| crystal | system | theory | remark | effective migration barrier over 10 Å, measured from the lowest site [eV] |
|---|---|---|---|---|
| an extra Rh atom in borosilicate glass with four B to 15 Si | charge +1, mean over cells | DD-PBE0 on r²SCAN geometries | not checked against measurements; the glass is a bond-switching model | 0.50 |
| an extra Ni atom in phosphosilicate glass with one P to eight Si | charge 0, mean over cells | DD-PBE0 on r²SCAN geometries | not checked against measurements; the glass is a bond-switching model; an electronic state is unsure | 2.24 |
| interstitial Sn atom in organosilicate glass (SiCOH) with CH3:Si = 1:1 | charge 0, mean over cells | DD-PBE0 on r²SCAN geometries | not checked against measurements; the glass is a bond-switching model; a lower path may be missing | 2.46 |
| an extra Mo atom in amorphous TiO2 | charge +6, mean over cells | HSE06 on r²SCAN geometries | not checked against measurements; a learned potential made the glass; a saddle is unconfirmed; a lower path may be missing | 4.33 |
| single interstitial Mo atom in a-TeO2 | charge 0, mean over cells | r²SCAN+rVV10 on r²SCAN geometries | not checked against measurements; a learned potential made the glass; a saddle is unconfirmed; a lower path may be missing | 4.79 |
| an extra Co atom in amorphous MgAl2O4 | charge 0, mean over cells | r2SCAN | not checked against measurements; a learned potential made the glass; charge or spin leaves the guest in some cells | 2.22 |
| single interstitial Co atom in a-Hf2Si2O5N2 | charge 0, mean over cells | r²SCAN+rVV10 on r²SCAN geometries | not checked against measurements; a learned potential made the glass | 1.82 |
| an extra Ir atom in amorphous GeO2 | charge +1, mean over cells | r²SCAN+rVV10 on r²SCAN geometries | not checked against measurements; a learned potential made the glass; a lower path may be missing; a saddle is unconfirmed | 2.52 |
| an extra Sb atom in hydrogenated amorphous silicon, with 10% H | charge +1, mean over cells | r²SCAN+rVV10 on r²SCAN geometries | not checked against measurements; a learned potential made the glass; a saddle is unconfirmed; a lower path may be missing; the glass settles at the lowest site, which raises the barrier | 3.23 |
| interstitial Ti in p-OSG (SiCOH), CH3/Si = 2/3 | charge +1, mean over cells | r²SCAN+rVV10 on r²SCAN geometries | not checked against measurements; the glass is a bond-switching model; a lower path may be missing; an electronic state is unsure | 1.86 |
| single interstitial Ti atom in a-LaAlO3 | charge +4, mean over cells | HSE06 on r²SCAN geometries | not checked against measurements; a learned potential made the glass; a lower path may be missing | 4.18 |
| interstitial Cs in p-OSG (SiCOH), CH3/Si = 2/3 | charge +1, mean over cells | HSE06 on r²SCAN geometries | not checked against measurements; the glass is a bond-switching model; a saddle is unconfirmed | 0.57 |
| single interstitial In atom in a-HfO2 | charge +3, mean over cells | r²SCAN+rVV10 on r²SCAN geometries | not checked against measurements; a learned potential made the glass; a lower path may be missing | 3.77 |
| an extra Ru atom in amorphous Sc2O3 | charge +2, mean over cells | r2SCAN | not checked against measurements; a learned potential made the glass; an electronic state is unsure; a lower path may be missing; the glass settles at the lowest site, which raises the barrier | 3.01 |
| added rhodium atom in sp²-hybridized amorphous BN | charge +1, mean over cells | DD-PBE0 on r²SCAN geometries | not checked against measurements; the glass is a bond-switching model; the guest binds to a flaw of the glass in some cells; a saddle is unconfirmed | 2.84 |
| single Pt impurity atom in fluorosilicate glass (FSG) (SiOF) with 7% F | charge 0, mean over cells | HSE06 on r²SCAN geometries | not checked against measurements; the glass is a bond-switching model | 1.42 |